Calculated properties

Task: estimate the r2SCAN+rVV10 result for tetragonal Tl2TiBr5Cl in I4mm, No. 107.
Answer: electric field gradient Vzz at Cl 5.86 ×10²¹ V/m², electric field gradient asymmetry η at the chlorine nucleus 0.00, unsigned quadrupole coupling constant (QCC) of Cl 11.6 MHz and highest ν_NQR(Cl) 5.79 MHz

Q: What does r2SCAN+rVV10 give for monoclinic C7H7ClCuNO in P21/c, No. 14?
A: The electric field gradient Vzz at Cl is -7.06 ×10²¹ V/m², the electric field gradient asymmetry η at the chlorine nucleus is 0.44, the unsigned quadrupole coupling constant (QCC) of Cl is 13.9 MHz and the highest ν_NQR(Cl) is 7.19 MHz.

Q: What does r2SCAN+U give for PbLaCoSbO6 in Pc?
A: The electric field gradient Vzz at Co is 9.21 ×10²¹ V/m², the electric field gradient asymmetry η at the cobalt nucleus is 0.13, the unsigned quadrupole coupling constant (QCC) of Co is 93.5 MHz, the highest ν_NQR(Co) is 20.0 MHz, the electric field gradient Vzz at Sb is -0.73 ×10²¹ V/m² and the electric field gradient asymmetry η at the antimony nucleus is 0.69.

Task: estimate the r2SCAN+rVV10 result for tetragonal La4SnTe3 in I4/mmm, No. 139.
Answer: electric field gradient Vzz at Sn -3.76 ×10²¹ V/m² and electric field gradient asymmetry η at the tin nucleus 0.00

Task: estimate the DFT (r2SCAN) result for monoclinic Mg2PdZnGa in P21/m, No. 11.
Answer: electric field gradient Vzz at Pd 2.80 ×10²¹ V/m², electric field gradient asymmetry η at the palladium nucleus 0.01, unsigned quadrupole coupling constant (QCC) of Pd 44.7 MHz, highest ν_NQR(Pd) 13.4 MHz, electric field gradient Vzz at Zn 4.21 ×10²¹ V/m² and electric field gradient asymmetry η at the zinc nucleus 0.25

Q: What does DFT (r2SCAN) give for tetragonal Y2Pd4P3 in I-4m2, No. 119?
A: The electric field gradient Vzz at Y is 1.61 ×10²¹ V/m² and the electric field gradient asymmetry η at the yttrium nucleus is 0.48.

Task: estimate the DFT (r2SCAN) result for YRh4In3 in R-3m.
Answer: electric field gradient Vzz at Y -0.15 ×10²¹ V/m² and electric field gradient asymmetry η at the yttrium nucleus 0.00

Q: What does DFT (r2SCAN) give for hexagonal Pt3Ag3Au in P63/m, No. 176?
A: The electric field gradient Vzz at Ag is 1.99 ×10²¹ V/m² and the electric field gradient asymmetry η at the silver nucleus is 0.93.

Task: estimate the DFT (r2SCAN) result for hexagonal Ho2NiAs2 in P63/mmc, No. 194.
Answer: electric field gradient Vzz at Ni 3.53 ×10²¹ V/m², electric field gradient asymmetry η at the nickel nucleus 0.00, unsigned quadrupole coupling constant (QCC) of Ni 13.8 MHz and highest ν_NQR(Ni) 6.92 MHz

Task: estimate the DFT (r2SCAN) result for monoclinic Ca2AgZn in P21/m, No. 11.
Answer: electric field gradient Vzz at Ag -4.92 ×10²¹ V/m², electric field gradient asymmetry η at the silver nucleus 0.84, electric field gradient Vzz at Zn 3.51 ×10²¹ V/m², electric field gradient asymmetry η at the zinc nucleus 0.24, unsigned quadrupole coupling constant (QCC) of Zn 10.3 MHz and highest ν_NQR(Zn) 3.07 MHz

Q: What does DFT (r2SCAN) give for orthorhombic Sc6Fe in Pnma, No. 62?
A: The electric field gradient Vzz at Fe is 0.98 ×10²¹ V/m² and the electric field gradient asymmetry η at the iron nucleus is 0.81.

Q: What does DFT (r2SCAN) give for BaZn3P3 in Pm-3n?
A: The electric field gradient Vzz at Ba is 0.00 ×10²¹ V/m², the electric field gradient Vzz at Zn is -2.97 ×10²¹ V/m², the electric field gradient asymmetry η at the zinc nucleus is 0.00, the unsigned quadrupole coupling constant (QCC) of Zn is 8.77 MHz, the highest ν_NQR(Zn) is 2.63 MHz and the electric field gradient Vzz at P is 4.23 ×10²¹ V/m².

Task: estimate the DFT (r2SCAN) result for BaCuPu2N4 in Cmcm.
Answer: electric field gradient Vzz at Ba 10.1 ×10²¹ V/m², electric field gradient asymmetry η at the barium nucleus 0.76, unsigned quadrupole coupling constant (QCC) of Ba 57.4 MHz, highest ν_NQR(Ba) 31.3 MHz, electric field gradient Vzz at Cu 1.14 ×10²¹ V/m² and electric field gradient asymmetry η at the copper nucleus 0.89

Q: What does DFT (r2SCAN) give for SrAg6Al4 in P-6m2?
A: The electric field gradient Vzz at Sr is -2.10 ×10²¹ V/m², the electric field gradient asymmetry η at the strontium nucleus is 0.00, the unsigned quadrupole coupling constant (QCC) of Sr is 15.5 MHz and the highest ν_NQR(Sr) is 2.58 MHz.

Task: estimate the DFT (r2SCAN) result for tetragonal Mn2Pd9Ga in P4/mmm, No. 123.
Answer: electric field gradient Vzz at Mn 0.03 ×10²¹ V/m², electric field gradient Vzz at Ga -0.58 ×10²¹ V/m², electric field gradient asymmetry η at the gallium nucleus 0.00, unsigned quadrupole coupling constant (QCC) of Ga 2.41 MHz and highest ν_NQR(Ga) 1.21 MHz

Task: estimate the DFT (r2SCAN) result for hexagonal Zr9Al4O3 in P63/mmc, No. 194.
Answer: electric field gradient Vzz at O -1.01 ×10²¹ V/m², electric field gradient asymmetry η at the oxygen nucleus 0.02, unsigned quadrupole coupling constant (QCC) of O 0.625 MHz and highest ν_NQR(O) 0.188 MHz

Q: What does DFT (r2SCAN) give for NaCaHgF6 in P42nm?
A: The electric field gradient Vzz at Na is -1.12 ×10²¹ V/m², the electric field gradient asymmetry η at the sodium nucleus is 0.72, the unsigned quadrupole coupling constant (QCC) of Na is 2.82 MHz, the highest ν_NQR(Na) is 1.52 MHz, the electric field gradient Vzz at Ca is 3.13 ×10²¹ V/m² and the electric field gradient asymmetry η at the calcium nucleus is 0.74.

Task: estimate the DFT (r2SCAN) result for tetragonal ScTiCo4Al2 in P4/mmm, No. 123.
Answer: electric field gradient Vzz at Sc 0.26 ×10²¹ V/m², electric field gradient asymmetry η at the scandium nucleus 0.21, unsigned quadrupole coupling constant (QCC) of Sc 1.38 MHz, highest ν_NQR(Sc) 0.295 MHz, electric field gradient Vzz at Ti 0.37 ×10²¹ V/m² and electric field gradient asymmetry η at the titanium nucleus 0.83

Task: estimate the r2SCAN+rVV10 result for triclinic C12H16CdN2O10 in P-1, No. 2.
Answer: electric field gradient Vzz at N -7.23 ×10²¹ V/m², electric field gradient asymmetry η at the nitrogen nucleus 0.21, unsigned quadrupole coupling constant (QCC) of N 3.57 MHz, highest ν_NQR(N) 2.87 MHz, electric field gradient Vzz at Cd -8.43 ×10²¹ V/m² and electric field gradient asymmetry η at the cadmium nucleus 0.89

Task: estimate the DFT (r2SCAN) result for orthorhombic TbPtSi in Pnma, No. 62.
Answer: electric field gradient Vzz at Si 2.45 ×10²¹ V/m² and electric field gradient asymmetry η at the silicon nucleus 0.11

Q: What does r2SCAN+rVV10 give for orthorhombic Sr2CaTe3 in Immm, No. 71?
A: The electric field gradient Vzz at Sr is -0.44 ×10²¹ V/m², the electric field gradient asymmetry η at the strontium nucleus is 0.67, the unsigned quadrupole coupling constant (QCC) of Sr is 3.26 MHz, the highest ν_NQR(Sr) is 0.524 MHz, the electric field gradient Vzz at Ca is 0.62 ×10²¹ V/m² and the electric field gradient asymmetry η at the calcium nucleus is 0.38.

Task: estimate the r2SCAN+rVV10 result for orthorhombic Ba(OH)At in Pnma, No. 62.
Answer: electric field gradient Vzz at At -4.90 ×10²¹ V/m² and electric field gradient asymmetry η at the astatine nucleus 0.43

Task: estimate the DFT (r2SCAN) result for tetragonal Sc2ZrAlO in P4/mmm, No. 123.
Answer: electric field gradient Vzz at Sc 3.82 ×10²¹ V/m², electric field gradient asymmetry η at the scandium nucleus 0.71, unsigned quadrupole coupling constant (QCC) of Sc 20.3 MHz, highest ν_NQR(Sc) 4.12 MHz, electric field gradient Vzz at Zr -0.84 ×10²¹ V/m² and electric field gradient asymmetry η at the zirconium nucleus 0.00

Q: What does DFT (r2SCAN) give for trigonal PdIrVO6 in P-31c, No. 163?
A: The electric field gradient Vzz at V is -1.64 ×10²¹ V/m², the electric field gradient asymmetry η at the vanadium nucleus is 0.00, the unsigned quadrupole coupling constant (QCC) of V is 2.07 MHz, the highest ν_NQR(V) is 0.443 MHz, the electric field gradient Vzz at O is -10.2 ×10²¹ V/m² and the electric field gradient asymmetry η at the oxygen nucleus is 0.94.